Within r2SCAN+D3(BJ), trigonal PtHfS2Se2 (P-3m1) is found to have a cell volume per atom of 22.3 Å³/atom.
orthorhombic AgPt2Y2 (Immm) was studied in r²SCAN, where its mass per unit volume equals 10.56 g cm⁻³, its average distance from each atom to its closest neighbor equals 2.772 Å, its a-axis lattice constant equals 4.404 Å, its cell length b equals 5.999 Å, its length of lattice vector c equals 8.045 Å and its average Ag-site bond length (4 nearest neighbors) equals 2.765 Å.
monoclinic PtCaAs2O8 (C2/m) was studied in r²SCAN (remark: doubtful: two programs disagree under PBEsol), where its shortest O–X distance (X in the first shell) equals 1.645 Å.
Within MACE-MPA-0 (machine-learned potential), hexagonal GaInS3 (P6_3/mmc) is found to have a bulk modulus B_0 of 79 GPa.
Within r²SCAN, cubic RaRbF6 (Pm-3) is found to have a lowest ω_opt(Γ) (< 0 if imaginary) of 71.19 cm-1.
cubic copper selenophosphate (P-43m) (+1% biaxial strain in the (001) plane, other dimensions held) was studied in LDA, where its mean density of states in a window of roughly ±0.2 eV centred on E_F equals 0.394 states/eV per atom.
Within SevenNet-l3i5 (machine-learned potential), cubic Ba2NaO6I (Fm-3m) is found to have a cell volume per atom of 15.2 Å³/atom.
Within r²SCAN, tetragonal GaZn2CuTe4 (I-42m) is found to have a mass per unit volume of 5.754 g cm⁻³, an average distance from each atom to its closest neighbor of 2.603 Å, an a-axis lattice constant of 6.074 Å, a length of lattice vector c of 12.12 Å and an average Zn-site bond length (4 nearest neighbors) of 2.644 Å.
Within r²SCAN, ZnCd2Te3 (Cmc21) is found to have a formation energy per atom of -0.56 eV per atom.
Within PET-OMAD-S+D3(BJ) (machine-learned potential), BeZn2S2Se (I-4m2) is found to have a formation energy per atom of -0.84 eV per atom.
Within r²SCAN, monoclinic BaAsBS4 (C2/m) is found to have a static k value of 13.1.
In3GaN2As2 (Cmm2) was studied in PBEsol, where its mean density of states in a window of roughly ±0.2 eV centred on E_F equals 0.182 states/eV per atom, its Voigt–Reuss–Hill shear modulus equals 30.65 GPa, its Hill Young's modulus E_H equals 82.35 GPa, its Poisson's ratio ν_H in the Hill approximation equals 0.343, its Vickers hardness H_V from an empirical formula equals 4.628 GPa and its longitudinal sound velocity v_l (polycrystalline) equals 4.551 km s⁻¹.
chalcopyrite CuBSe2 (I-42d) (-1.5% uniaxial strain along [001]) was studied in r²SCAN, where its lowest ω_opt(Γ) (< 0 if imaginary) equals 75.14 cm-1, its average κ_L at 300 K equals 6.869 W/m-K, its 300 K lattice thermal conductivity (LTC) transverse to the c axis equals 6.548 W/m-K, its c-axis lattice thermal conductivity at 300 K equals 7.512 W/m-K and its Tr(κ_L)/3 at 300 K with zero isotopic mass variance equals 7.117 W/m-K.
Within PBEsol, monoclinic Ga2Au2SSe3 (C2) is found to have an average Au-site bond length (4 nearest neighbors) of 2.615 Å.
La4Se3SF4 (Fmm2) was studied in vdW-DF2, where its conduction-band effective mass equals 0.52 m_0.
Within r2SCAN+D4, hexagonal Ga2TeS (P6_3mc) (+2.4% biaxial strain in the (0001) plane, other dimensions held) is found to have an energy difference ΔE with respect to the unstrained lattice of 9.595 meV per atom and an average in-plane normal stress (+ tensile, − compressive) of 2.541 GPa.
Within LDA, rhombohedral HfSH2 (R3m) is found to have a formation energy per atom of -1.11 eV per atom.
rhombohedral MnMgC2O6 (R-3) was studied in PET-OMat-S (machine-learned potential) (remark: without LO-TO splitting), where its highest Γ-point phonon frequency equals 1405 cm-1.
rock-salt TiC (Fm-3m) (+1.5% uniaxial strain along [110], other dimensions held) was studied in GFN1-xTB (tight binding), where its lowest ω_opt(Γ) (< 0 if imaginary) equals 353.0 cm-1.
tetragonal Pd5ScS (P4/mmm) was studied in PBEsol, where its a-axis lattice constant equals 3.950 Å, its length of lattice vector c equals 6.836 Å, its mass per unit volume equals 9.481 g cm⁻³ and its average distance from each atom to its closest neighbor equals 2.544 Å.
Hg2GeTe4 (I-4) (+1.12% shear strain between [001] and [100]) was studied in MACE-MPA-0+D3(BJ) (machine-learned potential) (remark: without LO-TO splitting), where its highest Γ-point phonon frequency equals 199 cm-1.
Within optB88-vdW, tetragonal IrBa2O4 (I4/mmm) is found to have a cell volume per atom of 15.9 Å³/atom.
orthorhombic aluminium orthovanadate (Cmcm) was studied in r²SCAN (remark: doubtful), where its conduction-band effective mass equals 2.39 m_0.
Within PET-MAD-S 1.6 (machine-learned potential), Ga2Al2N3As (P3m1) (remark: without LO-TO splitting) is found to have a highest Γ-point phonon frequency of 705 cm-1.